{"compound": "amorphous SiO2 with 4.1 OH per nm²", "system": "reaction O-H* + SiMe3(NC4H8) → O-SiMe2(NC4H8)* + CH4 (first ligand exchange), 1.45 nm² cell", "method": "transition-state theory on HSE06-D3(BJ)//r2SCAN+rVV10", "remark": "r2SCAN+rVV10 missed its lab check on barriers; a barrierless path may exist; one patch of a glass that a learned potential made; the reference surface relaxed to a lower form", "log10[k(100 °C)/s⁻¹], starting from the adsorbed state": -8.3, "log10[k(200 °C)/s⁻¹], starting from the adsorbed state": -3.9, "log10[k(300 °C)/s⁻¹], starting from the adsorbed state": -1.1, "log10[k(400 °C)/s⁻¹], starting from the adsorbed state": 0.9}
{"compound": "hydrogen-terminated Si(111) surface", "system": "reaction H* + H* → H2(g) (recombinative desorption) at two neighbouring top atoms (Si-H and Si-H), in-plane supercell area 1.15 nm²", "method": "transition-state theory on RPBE//r2SCAN+rVV10", "remark": "r2SCAN+rVV10 missed its lab check on barriers", "log k (base 10, s⁻¹), 400 °C": -2.6, "log k (base 10, s⁻¹), 600 °C": 1.2, "log k (base 10, s⁻¹), 800 °C": 3.6, "log k (base 10, s⁻¹), 1000 °C": 5.2}